Q: What does r2SCAN give for delta′-dititanium nitride(001) surface (d_slab = 6.6 Å) (remark: doubtful: it includes the strain energy of another functional's geometry)?
A: The specific surface energy is 2.00 J/m2.

In the lab, Ge (Fd-3m) shows a surface energy of 1.06 J/m² ((111) face, near liquid nitrogen temperature).
Task: estimate the WC result for simple cubic germanium(111) surface (Pm-3m) (d_slab = 6.2 Å).
Answer: specific surface energy 1.03 J/m2

Q: What does BLYP give for the (010) surface of TaNbAsP (Pc) (9.6 Å film) (remark: doubtful: it includes the strain energy of another functional's geometry)?
A: The specific surface energy is 1.33 J/m2.

Q: What does SevenNet-0 (machine-learned potential) give for ZrCoBi(110) surface (F-43m) (d_slab = 8.7 Å)?
A: The specific surface energy is 1.07 J/m2.

Task: estimate the LDA result for rock-salt titanium nitride(001) surface (Fm-3m) (d_slab = 4.2 Å).
Answer: specific surface energy 1.77 J/m2

Q: What does PET-OMAD-S (machine-learned potential) give for the (010) surface of HfTa2Nb2C5 (Imm2) (6.7 Å film)?
A: The specific surface energy is 1.68 J/m2.

Task: estimate the PBE result for NiCuAl2(110) surface (P4/mmm) (d_slab = 8.2 Å).
Answer: specific surface energy 1.29 J/m2

Task: estimate the PBEsol+D3(BJ) result for wurtzite zinc sulphide(11-20) surface (P63mc) (d_slab = 7.6 Å) (remark: doubtful: it includes the strain energy of another functional's geometry).
Answer: specific surface energy 0.74 J/m2

Experiment gives the (110) surface of InP (F-43m) a surface energy of 0.86 J/m² (single crystal, (110) face, indentation bend fracture).
Q: What does SevenNet-0+D3(BJ) (machine-learned potential) give for zinc-blende indium phosphide(110) surface (d_slab = 6.3 Å)?
A: The specific surface energy is 0.74 J/m2.

Task: estimate the PBE+rVV10L result for the (010) surface of PtNiGe2 (P21/m) (7.2 Å film) (remark: doubtful: it includes the strain energy of another functional's geometry).
Answer: specific surface energy 1.55 J/m2

Q: What does MACE-MPA-0 (machine-learned potential) give for La2Ni2In(100) surface (P4/mbm) (d_slab = 11.3 Å)?
A: The specific surface energy is 0.95 J/m2.

Q: What does PBEsol give for HfMoP(10-10) surface (P-62m) (d_slab = 18.0 Å) (remark: doubtful: it includes the strain energy of another functional's geometry)?
A: The specific surface energy is 2.62 J/m2.

Task: estimate the LDA result for the (11-20) surface of alpha-NiS (P63/mmc) (6.8 Å film).
Answer: specific surface energy 0.86 J/m2

Task: estimate the vdW-DF-cx result for CsCl-type TiRu(110) surface (d_slab = 10.8 Å) (remark: doubtful: it includes the strain energy of another functional's geometry).
Answer: specific surface energy 3.03 J/m2

Q: What does PBEsol give for SnSi2CGe2(100) surface (Imm2) (d_slab = 7.5 Å)?
A: The specific surface energy is 1.20 J/m2.

Task: estimate the MACE-MPA-0+D3(BJ) (machine-learned potential) result for the (110) surface of Y2Sc2InN5 (I4mm) (4.7 Å film).
Answer: specific surface energy 1.21 J/m2

Q: What does PBE give for TiRuO4(010) surface (Cmmm) (d_slab = 13.3 Å)?
A: The specific surface energy is 0.49 J/m2.

Experiment gives Mo (bcc, Im-3m) a mean surface energy of 2.2 J/m².
Task: estimate the spline MEAM (force field) result for body-centered cubic molybdenum(110) surface (d_slab = 6.6 Å).
Answer: specific surface energy 2.63 J/m2

Q: What does LDA give for the (110) surface of NbAs (I41md) (4.9 Å film) (remark: doubtful: it includes the strain energy of another functional's geometry)?
A: The specific surface energy is 1.95 J/m2.

Task: estimate the SevenNet-0+D3(BJ) (machine-learned potential) result for ordered Hf0.5Zr0.5O2(010) surface (P21/m) (d_slab = 3.6 Å).
Answer: specific surface energy 1.20 J/m2

Q: What does PET-OMat-S (machine-learned potential) give for PtNiSi2(010) surface (Pmc21) (d_slab = 11.7 Å)?
A: The specific surface energy is 1.83 J/m2.

Q: What does PBEsol give for HgZrS3(11-20) surface (R-3c) (d_slab = 6.6 Å)?
A: The specific surface energy is 0.44 J/m2.

Q: What does SevenNet-0 (machine-learned potential) give for the (010) surface plane of scotlandite (lead sulfite) (d_slab = 10.8 Å)?
A: The specific surface energy is 0.28 J/m2.

Task: estimate the rigid-ion Morse (force field) result for the (100) surface of MgZn2O3 (C2) (9.7 Å film).
Answer: specific surface energy 1.29 J/m2